First-principles data

| crystal | symmetry | functional | result |
|---|---|---|---|
| La$_3$Pd$_3$Cu$_2$ | Cmcm, orthorhombic | r²SCAN | energy of formation -0.61 eV per atom |
| LaNiPtGa2 | P4/nmm | r²SCAN | resistivity times mean free path along worst axis 32.3 ×10⁻¹⁶ Ω m² |
| ZnScCrO4 | Imma | r2SCAN+U shifted to the HSE06 gap | onset of direct absorption at 1 per μm 5.03 eV; calculated onset above band gap 0.40 eV; onset of direct absorption at 10 per μm 5.44 eV; direct absorption at 589 nm 0.00 per μm; efficiency of an ideal solar cell 0.5 μm thick by direct absorption 0.0 % |
| PdAg$_2$Zn$_3$ | Cmmm, orthorhombic | r²SCAN | electrons per atom (filled shells, Pd 4d) 9.6; band centre from the Fermi level (filled shells, Pd 4d) -3.25 eV; electrons per atom (filled shells, Ag 4d) 9.9; band centre from the Fermi level (filled shells, Ag 4d) -5.40 eV; electrons per atom (filled shells, Zn 3d) 10; band centre from the Fermi level (filled shells, Zn 3d) -7.69 eV |
| TaFeNi$_{14}$ | P4/mmm, tetragonal | r²SCAN | states at Fermi level with spin-orbit coupling 1.12 per eV per atom; cohesive energy with spin-orbit coupling 4.82 eV/atom |
| LiInMo$_2$O$_8$ | P2$_1$/c, monoclinic | r²SCAN | mean Bader basin volume (Li) 3.4 Å³; mean Bader basin volume (In) 11.4 Å³; mean Bader basin volume (Mo) 11.0 Å³; mean Bader basin volume (O) 17.3 Å³ |
| Fe$_5$O(PO$_4$)$_3$ | P2$_1$/m, monoclinic | HSE06 | calculated band gap 1.67 eV |
| BiFe(AsO4)2 | I-4m2 | r2SCAN+U | sizes of spin moments (with spin-orbit coupling, Fe) 4.18 μB |
| YMg2Au4Ga | R-3m | r²SCAN | energy of formation -0.59 eV per atom |
| Co$_3$Ge | P6$_3$/mmc, hexagonal | r²SCAN | site moments (Co) 1.56 μB; site moments (Ge) -0.06 μB |
| Y$_4$RhSb | P2$_1$/m, monoclinic | r²SCAN | interband ε2 (3 eV) 12; interband ε2 (5 eV) 7.5 |
| CaSc$_2$Ga$_9$ | P4/mmm, tetragonal | r²SCAN | states at the Fermi level per eV per atom of its element (Ca 3d) 0.37; states at the Fermi level per eV per atom of its element (Sc 3d) 0.61; states at the Fermi level per eV per atom of its element (Ga 4s) 0.11; states at the Fermi level per eV per atom of its element (Ga 4p) 0.26 |
| LaPtIn$_3$ | I4mm, tetragonal | r²SCAN | wavelength (dip in reflectance) 450 nm; reflectance (dip in reflectance) 50 % |
| RbAg2HfCl8 | P-1 | r2SCAN+rVV10 | volume 26.9 Å³ per atom |
| AuCu3-type GdSn$_3$ | - | r²SCAN | shear modulus 20.1 GPa; Young's modulus 54.4 GPa; Poisson ratio 0.35; density 8.19 g/cm³; hydrostatic bulk modulus 62.1 GPa; universal anisotropy index 1.3 |
| Cu$_3$AmTe$_3$ | R$\bar{3}$, rhombohedral | r²SCAN | plasma frequency 1.95 eV; rms Fermi velocity 2.68 ×10⁵ m/s; resistivity times mean free path 37.8 ×10⁻¹⁶ Ω m²; lowest plasma frequency 1.82 eV; highest plasma frequency 2.18 eV; resistivity times mean free path along best axis 31.8 ×10⁻¹⁶ Ω m² |